DFT results

An S atom (bonded to 3 Cu of the surface) of reacted COS (split into CO (on Cu) and S (on Cu)) on clean Cu(111) surface (coverage 1.14 per nm²) was studied in PBEsol ΔSCF on r2SCAN+rVV10 geometries (remark: its lab check passed, but had no case like this; other products may be lower), where its core-level S 2p3/2 binding energy (from the Fermi level, calibrated to one measured line) equals 160.84 eV. bond cleavage in adsorbed MoO2Cl yielding MoOCl* + O* on the Mo/Si termination of tetragonal MoSi2(110) was studied in harmonic transition-state theory on rev-vdW-DF2 (remark: this method missed its lab check on barriers), where its log10 of the forward rate constant in s⁻¹ (200 °C) equals 9.7, its log10 of the forward rate constant in s⁻¹ (300 °C) equals 10.1, its log10 of the forward rate constant in s⁻¹ (400 °C) equals 10.4 and its log10 of the backward rate constant in s⁻¹ (300 °C, per site at unit coverages) equals 7.5. tetragonal (P42/nmc) ZrO2 with Gd on 6.25% of the cation sites and F on 3.12% of the anion sites (stress-free, one quasi-random Zr30Gd2O62F2 cell) was studied in PBEsol (remark: not checked against measurements), where its mean optical permittivity equals 5.44. an adlayer of OH on Si-terminated C49-TiSi2(021) (axes a < c < b) (1.36 nm² cell) was studied in rev-vdW-DF2 (remark: not checked against measurements; the surface itself rearranges; lies above a mixture of thinner and denser layers in rev-vdW-DF2), where its mean formation energy per adsorbate (14.7 per nm², against H2O(g) and H2(g)) equals -1.07 eV.